{"compound": "gamma-Ge3N4", "system": "substitutional aluminum on the germanium site (AlGe) (4-fold site), 1 in every 12 substituted", "method": "PBEsol", "remark": "doubtful: it includes the strain energy of another functional's geometry", "substitution energy [eV]": -0.79}
{"compound": "In3AsSb2", "space_group": "Cm, No. 8", "system": "substitutional selenium on the arsenic site (SeAs), 1 in every 5 substituted", "method": "revPBE", "remark": "doubtful", "substitution energy [eV]": -0.46}
{"compound": "GaAl2P2As", "space_group": "P3m1, No. 156", "system": "substitutional zinc on the aluminum site (ZnAl) (next to 3 As and 1 P), 1 in every 8 substituted", "method": "PBE+D3", "substitution energy [eV]": 1.10}
{"compound": "Si7C", "space_group": "P-43m", "system": "B substituting for C, 1 in 4", "method": "PBEsol", "remark": "doubtful: it includes the strain energy of another functional's geometry", "substitution energy [eV]": -0.79}